Within rev-vdW-DF2, the reaction Ni(CH3N(CH3)CH2C(CH3)O)(dmap)* → Ni(dmap)* + CH3N(CH3)CH2C(CH3)O* on Al-terminated NiAl(100) (dmap: 1-dimethylamino-2-propoxide) (remark: an earlier saddle may be higher) is found to have a TS Ni···C distance (bond cleavage) of 2.27 Å, an imaginary frequency of the transition state (magnitude, rigid slab) of 51 cm^-1, a net adsorbate charge at the transition state from Bader analysis of -3.29 e and a zero-point energy correction to the forward activation energy of -0.06 eV.